Crystal & Space group & System & Theory & Remark & Result & observed \\
\hline
α-Ge₃N₄ & - & Li_Ge center (site 1 of 2), substituted fraction x = 1/12 & HISS & doubtful & computed widest gap near the Fermi level 2.149 eV & - \\
LaNiO6At & P312 & neutral Ar interstitial, 27-atom cell, from the pure elements & r²SCAN+rVV10 & - & formation energy 2.97 eV & - \\
Zr6CO2 & P-31m & - & HSE06 hybrid DFT & - & formation energy -1.47 eV/atom & - \\
HfMoAs & P31m & Ga_As center (9-fold site), substituted fraction x = 1/9 & PET-MAD-S 1.6 (machine-learned potential) & - & substitution energy 1.03 eV & - \\
SrSnO₃ & Imma & Ba_Sr center, 25% Ba substitution & DFT-LDA & - & computed widest gap near the Fermi level 1.518 eV; computed gap between filled and empty levels 1.518 eV & undoped SrSnO3 (orthorhombic perovskite, Pnma): band gap = 4.27 eV (indirect) \\
ZrGe2N4 & R3m & Al substituting for Ge (3-fold site), 1 in 8 & TPSS & - & net spin moment of the cell 1 μB; largest spin moment on one atom 0.069 μB & - \\
CaAgGa₄ & C2/m & - & DFT (PBEsol) & - & bulk modulus 63 GPa & - \\
Ir₂Si & Pnma & Zn_Si center, substituted fraction x = 1/8 & TASK & - & density of states within about 0.4 eV of the Fermi level 0.418 states/eV per atom & - \\
ilmenite-type ZnSnO₃(0001) slab & R-3 & 9.4 Å slab & r2SCAN meta-GGA & - & surface energy 0.57 J/m2 & - \\
VB₃ & R-3m & neutral Bᵢ center, V-rich limit, 32-atom supercell & HSE06 hybrid DFT & doubtful: it includes the strain energy of another functional's geometry & formation energy 3.07 eV & - \\
Ti₂WCo & P4/mmm & neutral Vac_Ti center, 32 atoms per supercell, pure elements as reference & MACE-MPA-0 (machine-learned potential) & - & formation energy 3.18 eV & - \\
MgYAg₂ & P4/mmm & - & OFR2 & - & density of states within about 0.4 eV of the Fermi level 0.580 states/eV per atom & - \\
TaAlB(1 0 0) slab & Cmcm & 4.9 Å slab & PET-OMat-S (machine-learned potential) & - & surface energy 2.63 J/m2 & - \\
Ca3Ag2Zn7 & R-3m & - & DFT (PBEsol) & - & bulk modulus 65 GPa & - \\
SrSn₂Se₃ & C2/m & - & r2SCAN meta-GGA & - & lattice constant a 7.490 Å; lattice constant b 13.02 Å; lattice constant c 4.333 Å & - \\
MnZn₂WO₆ & R3 & - & PBEsol+DMFT & not the ground state & largest lasting moment of a d shell in the paramagnet 4.786 μB; largest instantaneous moment of a d shell 4.809 μB & - \\
SnSb₂Te₄ & R-3m & Au_Sn center, substituted fraction x = 1/4 & r²SCAN+rVV10 & - & lattice constant a 4.296 Å; lattice constant c 41.24 Å; mean distance from the doped site to its 6 nearest neighbours 2.980 Å; change in volume per atom -3.666 % & - \\
monoclinic NiTi(1 0 0) slab & - & 11.3 Å slab & r2SCAN meta-GGA & - & density of states within about 0.2 eV of the Fermi level 0.723 states/eV per atom & - \\
Sn₃Ge₄ & R-3m & - & DFT (PBEsol) & doubtful: it relaxed to a cell whose proportions differ from the given one's by over 8% & density of states within about 0.4 eV of the Fermi level 0.077 states/eV per atom & - \\
MgBeSi₂P₄ & I-4 & Pb_Si center (site 2 of 2), substituted fraction x = 1/10 & MACE-MPA-0 (machine-learned potential) & - & substitution energy 1.50 eV & - \\
LiO₃(0 1 0) slab & Imm2 & 12.4 Å slab & HISS & - & computed band gap 0.00 eV & - \\
MgTaRuCo & F-43m & Rh_Co center, substituted fraction x = 1/8 & r2SCAN meta-GGA & - & substitution energy -1.28 eV & - \\
AuZnGe & F-43m & (110) surface, 8.6 Å film & DFT (PBEsol) & - & surface energy 0.90 J/m2 & - \\
MgNi6Ga8 & R-3 & (0001) surface, 9.6 Å film & HSE06 hybrid DFT & doubtful: it includes the strain energy of another functional's geometry & surface energy 1.53 J/m2 & - \\